First-principles data

gaseous PF2Cl (name: chlorodifluorophosphine) was studied in binary-encounter-Bethe (BEB) theory on G0W0 levels//ωB97X-D3(BJ) (remark: not checked against measurements), where its σ$_{ion}$ (total, electron impact, 100 eV) equals 8.11 Å², its σ$_{ion}$ (total, electron impact, 200 eV) equals 6.82 Å², its σ$_{ion}$ (total, electron impact, 500 eV) equals 4.21 Å² and its σ$_{ion}$ (total, electron impact, 1000 eV) equals 2.60 Å². Within binary-encounter-Bethe (BEB) theory on G0W0 levels//ωB97X-D3(BJ), gaseous Sn(NCO)4 (name: tetrakis(isocyanato)tin) (remark: not checked against measurements) is found to have a σ$_{ion}$ (total, electron impact, 100 eV) of 20.2 Å², a σ$_{ion}$ (total, electron impact, 200 eV) of 17.2 Å², a σ$_{ion}$ (total, electron impact, 500 eV) of 10.7 Å² and a σ$_{ion}$ (total, electron impact, 1000 eV) of 6.60 Å². gaseous NHEt (name: ethylaminyl radical) was studied in binary-encounter-Bethe (BEB) theory on G0W0 levels//ωB97X-D3(BJ) (remark: not checked against measurements), where its σ$_{ion}$ (total, electron impact, 100 eV) equals 8.04 Å², its σ$_{ion}$ (total, electron impact, 200 eV) equals 6.42 Å², its σ$_{ion}$ (total, electron impact, 500 eV) equals 3.78 Å² and its σ$_{ion}$ (total, electron impact, 1000 eV) equals 2.29 Å². Within binary-encounter-Bethe (BEB) theory on G0W0 levels//ωB97X-D3(BJ), gaseous RhF2Cl (name: chlorodifluororhodium) (remark: not checked against measurements) is found to have a σ$_{ion}$ (total, electron impact, 100 eV) of 10.7 Å², a σ$_{ion}$ (total, electron impact, 200 eV) of 9.17 Å², a σ$_{ion}$ (total, electron impact, 500 eV) of 5.77 Å² and a σ$_{ion}$ (total, electron impact, 1000 eV) of 3.60 Å². gaseous PbOF2 (name: difluorooxolead) was studied in binary-encounter-Bethe (BEB) theory on G0W0 levels//ωB97X-D3(BJ) (remark: not checked against measurements; too low, as an outer core shell is left out), where its σ$_{ion}$ (total, electron impact, 100 eV) equals 7.48 Å², its σ$_{ion}$ (total, electron impact, 200 eV) equals 6.50 Å², its σ$_{ion}$ (total, electron impact, 500 eV) equals 4.12 Å² and its σ$_{ion}$ (total, electron impact, 1000 eV) equals 2.58 Å². gaseous TaO(OH)(OtBu)2 (name: bis(tert-butoxo)(hydroxo)oxotantalum) was studied in binary-encounter-Bethe (BEB) theory on G0W0 levels//ωB97X-D3(BJ) (remark: not checked against measurements), where its σ$_{ion}$ (total, electron impact, 100 eV) equals 34.0 Å², its σ$_{ion}$ (total, electron impact, 200 eV) equals 27.6 Å², its σ$_{ion}$ (total, electron impact, 500 eV) equals 16.5 Å² and its σ$_{ion}$ (total, electron impact, 1000 eV) equals 10.1 Å².